Simulation summary

According to transition-state theory on r²SCAN+rVV10, the reaction O-H* + Cu(hfac)2 → O-Cu(hfac)* + Hhfac (Cu(hfac)2 = bis(hexafluoroacetylacetonato)copper) at a full inhibitor layer of (dimethylamino)trimethylsilane (bound by SiMe3(NMe2) + H* → SiC3H9* + C2H7N; 0.7 per nm²) on methylated a-SiO2 representing SiOCH, with surface densities of 2.8 nm⁻² for Si-CH3 and 1.4 nm⁻² for OH (1.45 nm² cell, gas at 10 Pa) (remark: not checked against measurements; no saddle was found; one patch of a glass that a learned potential made; the products lie above the transition state; the slab may have a lower form; with estimated vibrations) has a log10 of the reactive sticking probability at 250 °C of -11.5.

According to transition-state theory on optB88-vdW//r²SCAN+rVV10, the reaction MoF6 → MoF4* + F* + F* at a full inhibitor layer of bis(dimethylamino)dimethylsilane (bound by SiMe2(NMe2)2 → SiC6H17N2* + ½ H2; 2.0 per nm²) on clean (110) surface of molybdenum (1.54 nm² cell, gas at 10 Pa) (remark: not checked against measurements; an upper limit; the inhibitors move aside, over an unknown barrier; with estimated vibrations) has a log10 of the reactive sticking probability at 400 °C of 0.0.

According to transition-state theory on r²SCAN+rVV10, the reaction [C6H5N]H* + ZnEt2 → [C6H5N]ZnEt* + C2H6 (ZnEt2 = diethylzinc) at a full inhibitor layer of aniline (bound by aniline → C6H6N* + ½ H2; 4.5 per nm²), less one molecule per cell, on clean (100) surface of TiN (1.78 nm² cell, gas at 10 Pa) (remark: not checked against measurements; with estimated vibrations) has a log10 of the reactive sticking probability at 250 °C of -10.4.

According to transition-state theory on HSE06-D3(BJ)//r²SCAN+rVV10, the reaction Mo(PhEt)2 → Mo(PhEt)* + PhEt (Mo(PhEt)2 = bis(ethylbenzene)molybdenum) on bare a-HfO2 (1.19 nm² cell, gas at 10 Pa) (remark: r2SCAN+rVV10 missed its lab check on sticking probabilities; a higher saddle may lie on the way; a lower path may exist; an unconfirmed saddle; an upper limit; one patch of a glass that a learned potential made) has a log10 of the reactive sticking probability at 250 °C of -7.9.

At the transition-state theory on rev-vdW-DF2//r²SCAN+rVV10 level, the reaction MoCl5 → MoCl4* + Cl* at a full inhibitor layer of acetylacetone (enol) (bound by Hacac → C5H7O2* + ½ H2; 2.5 per nm²) on clean (0001) surface of ruthenium (1.57 nm² cell, gas at 10 Pa) (remark: not checked against measurements; from a constrained structure, not a true saddle; its electronic state is in doubt; the inhibitors move aside, over an unknown barrier; the rate leaves out the wait in a deeper state, so may be far too fast; the top may be a constrained point on the way into the layer; with estimated vibrations) shows a log10 of the reactive sticking probability at 400 °C of -0.3.